At the r²SCAN level, K2Ru(SO4)2·6H2O (space group P21/c) shows an E_form of -1.29 eV/atom.
According to r2SCAN+rVV10, PaSbTe (space group P4/nmm) has an E_form of -0.87 eV/atom.